Computed values

(100) facet of AgCl, reaction Ag* + Cl* + CF3COOH(g) → Ag vacancy + Ag(CF3COO)(g) + HCl(g) at a top Ag atom (originally bonded to 4 Cl), surface area of 1.81 nm² per cell
functional: ωB97M-V//r²SCAN+rVV10
remark: r2SCAN+rVV10 missed its lab check on which materials etch; the whole slab distorted, so it may not be the real surface
overall reaction energy, normalized per atom removed: 3.55 eV

(0001) facet of LaF₃, reaction La* + 3 F* + en(g) → La vacancy + LaF3(en)(g) (en = ethylenediamine) at a top La atom (originally bonded to 9 F), surface area of 1.33 nm² per cell
functional: ωB97M-V//r²SCAN+rVV10
remark: not checked against measurements
overall reaction energy, normalized per atom removed: 4.87 eV

bulk MgF₂ crystal (P42/mnm), etch reaction MgF2(s) + 2 PMe3(g) → MgF2(PMe3)2(g)
functional: RPBE//r²SCAN+rVV10
remark: only r2SCAN+rVV10 has a lab check's verdict
overall reaction energy, normalized per atom removed: 1.70 eV

fluorinated rutile SnO2(110), with 9.3 F per nm², reaction Sn* + 4 F* + CH4(g) → Sn vacancy + SnF3(CH3)(g) + HF(g) at a top Sn atom (originally bonded to 5 O and 1 F), 1.29 nm² cell
functional: r²SCAN+rVV10
remark: this method missed its lab check on which materials etch; sensitive to the slab's thickness
overall reaction energy, normalized per atom removed: 6.27 eV

fluorinated In₂O₃(111) surface of the bixbyite phase at a F coverage of 3.4 nm⁻², reaction In* + 3 F* + PMe3(g) → In vacancy + InF3(PMe3)(g) at a top In atom (originally bonded to 3 O and 3 F), surface area of 1.78 nm² per cell
functional: ωB97M-V//r²SCAN+rVV10
remark: not checked against measurements
overall reaction energy, normalized per atom removed: 5.04 eV

bulk ZnF2 (P42/mnm), etch reaction ZnF2(s) + 2 Hhfac(g) → Zn(hfac)2(g) + 2 HF(g)
functional: HSE06-D3(BJ)//r²SCAN+rVV10
remark: only r2SCAN+rVV10 has a lab check's verdict; a structure isn't fully relaxed
overall reaction energy, normalized per atom removed: 1.27 eV

α-Al₂O₃(0001) slab with a fluorinated surface holding 15.3 F per nm², reaction Al* + 3 F* + H2(g) → Al vacancy + AlHF2(g) + HF(g) at a top Al atom (originally bonded to 3 O and 3 F), surface area of 1.37 nm² per cell
functional: ωB97M-V//r²SCAN+rVV10
remark: r2SCAN+rVV10 missed its lab check on which materials etch
overall reaction energy, normalized per atom removed: 6.18 eV

clean (100) surface of MgO, reaction Mg* + 2 CH3COOH(g) → Mg vacancy holding 2 H + Mg(CH3COO)2(g) at a top Mg atom (originally bonded to 5 O), surface area of 1.41 nm² per cell
functional: HSE06-D3(BJ)//r²SCAN+rVV10
remark: r2SCAN+rVV10 missed its lab check on which materials etch
overall reaction energy, normalized per atom removed: 0.86 eV

β-ZrF₄(100) with one extra ZrF₄ unit, reaction Zr* + 4 F* + SiCl4(g) → ZrF3Cl(g) + SiFCl3(g) at the added Zr atom (originally bonded to 6 F), surface area of 1.54 nm² per cell
functional: r²SCAN+rVV10
remark: this method missed its lab check on which materials etch
overall reaction energy, normalized per atom removed: 1.69 eV

bulk NiCl₂ crystal (R-3m), etch reaction NiCl2(s) + CNCH3(g) → NiCl2(CNCH3)(g)
functional: RPBE//r²SCAN+rVV10
remark: only r2SCAN+rVV10 has a lab check's verdict; another spin state is close in energy
overall reaction energy, normalized per atom removed: -0.18 eV

amorphous AlOF, reaction Al* + 3 F* + 2 HCOOH(g) → Al vacancy + AlF(HCOO)2(g) + 2 HF(g) at a top Al atom (originally bonded to 4 F and 2 O), in a rebuilt form of the surface, 1.39 nm² cell
functional: RPBE//r²SCAN+rVV10
remark: r2SCAN+rVV10 missed its lab check on which materials etch; one site of one small amorphous model
overall reaction energy, normalized per atom removed: 3.15 eV

InF3(01-12), reaction In* + 3 F* + 3 HCOOH(g) → In vacancy + In(HCOO)3(g) + 3 HF(g) at a top In atom (originally bonded to 6 F), 1.17 nm² cell
functional: RPBE//r²SCAN+rVV10
remark: r2SCAN+rVV10 missed its lab check on which materials etch
overall reaction energy, normalized per atom removed: 2.48 eV

α-AlF₃(011̄2) at its fivefold-coordinated site, reaction Al* + 3 F* + 3 H(Me2amd)(g) → Al vacancy + Al(Me2amd)3(g) + 3 HF(g) (Me2amd = N,N'-dimethylacetamidinate) at a top Al atom (originally bonded to 5 F), surface area of 1.92 nm² per cell
functional: ωB97M-V//r²SCAN+rVV10
remark: r2SCAN+rVV10 missed its lab check on which materials etch
overall reaction energy, normalized per atom removed: 6.41 eV

bulk YF3 (Pnma), etch reaction YF3(s) + 3 C2H6(g) → Y(C2H5)3(g) + 3 HF(g)
functional: HSE06-D3(BJ)//r²SCAN+rVV10
remark: only r2SCAN+rVV10 has a lab check's verdict
overall reaction energy, normalized per atom removed: 12.42 eV

bulk HfO₂ crystal (P21/c), etch reaction HfO2(s) + 4 CH3OH(g) → Hf(OCH3)4(g) + 2 H2O(g)
functional: HSE06-D3(BJ)//r²SCAN+rVV10
remark: only r2SCAN+rVV10 has a lab check's verdict
overall reaction energy, normalized per atom removed: 1.96 eV

HfF₄(100) with one added HfF₄ unit, reaction Hf* + 4 F* + HCl(g) → HfF3Cl(g) + HF(g) at the added Hf atom (originally bonded to 6 F), surface area of 1.52 nm² per cell
functional: ωB97M-V//r²SCAN+rVV10
remark: r2SCAN+rVV10 missed its lab check on which materials etch
overall reaction energy, normalized per atom removed: 2.34 eV

fluorinated ZnO(101̄0) in the wurtzite structure, 11.9×10¹⁴ F/cm², reaction Zn* + 2 F* + 2 THF(g) → Zn vacancy + ZnF2(THF)2(g) at a top Zn atom (originally bonded to 4 F and 1 O), surface area of 1.34 nm² per cell
functional: HSE06-D3(BJ)//r²SCAN+rVV10
remark: not checked against measurements; the surface is metastable, as it has a lower form
overall reaction energy, normalized per atom removed: 1.09 eV

bulk GaF₃ crystal (R-3c), etch reaction GaF3(s) + CH4(g) → GaF2(CH3)(g) + HF(g)
functional: ωB97M-V//r²SCAN+rVV10
remark: only r2SCAN+rVV10 has a lab check's verdict
overall reaction energy, normalized per atom removed: 3.23 eV

bulk Ru (P63/mmc), etch reaction Ru(s) + 3 Hacac(g) → Ru(acac)3(g) + 1.5 H2(g)
functional: rev-vdW-DF2//r²SCAN+rVV10
remark: only r2SCAN+rVV10 has a lab check's verdict
overall reaction energy, normalized per atom removed: 1.16 eV

chlorinated (1̄11)-oriented slab of monoclinic HfO₂ with 9.2 × 10¹⁴ chlorine atoms per cm², reaction Hf* + 4 Cl* + 2 NH3(g) → Hf vacancy + HfCl4(NH3)2(g) at a top Hf atom (originally bonded to 4 O and 3 Cl), surface area of 1.31 nm² per cell
functional: ωB97M-V//r²SCAN+rVV10
remark: not checked against measurements; includes the strain of a crowded layer; may include a rearrangement of the surface
overall reaction energy, normalized per atom removed: -0.33 eV

bulk SnF₄ crystal (I4/mmm), etch reaction SnF4(s) + HI(g) → SnF3I(g) + HF(g)
functional: r²SCAN+rVV10
overall reaction energy, normalized per atom removed: 1.38 eV

bulk Y₂O₃ crystal (Ia-3), etch reaction 1/2 Y2O3(s) + 3 HCl(g) + PMe3(g) → YCl3(PMe3)(g) + 1.5 H2O(g)
functional: ωB97M-V//r²SCAN+rVV10
remark: only r2SCAN+rVV10 has a lab check's verdict
overall reaction energy, normalized per atom removed: -0.13 eV

(101̄4) facet of FeCl₂, reaction Fe* + 2 Cl* + CO(g) → Fe vacancy + FeCl2(CO)(g) at a top Fe atom (originally bonded to 5 Cl), surface area of 1.50 nm² per cell
functional: HSE06-D3(BJ)//r²SCAN+rVV10
remark: not checked against measurements; includes a rearrangement of the surface; the vacancy's form may be peculiar to r2SCAN+rVV10
overall reaction energy, normalized per atom removed: 2.95 eV

bulk Mo (Im-3m), etch reaction Mo(s) + 3 Hacac(g) → Mo(acac)3(g) + 1.5 H2(g)
functional: rev-vdW-DF2//r²SCAN+rVV10
remark: only r2SCAN+rVV10 has a lab check's verdict
overall reaction energy, normalized per atom removed: -0.34 eV

β-ZrF₄ (100) facet, reaction Zr* + 4 F* + 3 HCl(g) → Zr vacancy + ZrFCl3(g) + 3 HF(g) at a top Zr atom (originally bonded to 6 F), surface area of 1.54 nm² per cell
functional: rev-vdW-DF2//r²SCAN+rVV10
remark: r2SCAN+rVV10 missed its lab check on which materials etch
overall reaction energy, normalized per atom removed: 3.24 eV

bulk MgCl₂ crystal (R-3m), etch reaction MgCl2(s) + 2 iPrOH(g) → Mg(OiPr)2(g) + 2 HCl(g)
functional: ωB97M-V//r²SCAN+rVV10
remark: only r2SCAN+rVV10 has a lab check's verdict
overall reaction energy, normalized per atom removed: 4.44 eV

bulk LaCl₃ crystal (P63/m), etch reaction LaCl3(s) + 2 NH3(g) → LaCl3(NH3)2(g)
functional: ωB97M-V//r²SCAN+rVV10
remark: only r2SCAN+rVV10 has a lab check's verdict
overall reaction energy, normalized per atom removed: 1.43 eV

(111) facet of BaF₂, reaction Ba* + 2 F* + Sn(acac)2(g) → Ba vacancy + BaF(acac)(g) + SnF(acac)(g) at a top Ba atom (originally bonded to 7 F), surface area of 1.48 nm² per cell
functional: ωB97M-V//r²SCAN+rVV10
remark: r2SCAN+rVV10 missed its lab check on which materials etch
overall reaction energy, normalized per atom removed: 5.67 eV

Cu(111) + adatom, reaction Cu* + 2 HCl(g) + 2 NH3(g) → CuCl2(NH3)2(g) + H2(g) at the added Cu atom (originally bonded to 3 Cu), surface area of 1.37 nm² per cell
functional: rev-vdW-DF2//r²SCAN+rVV10
remark: not checked against measurements
overall reaction energy, normalized per atom removed: -1.45 eV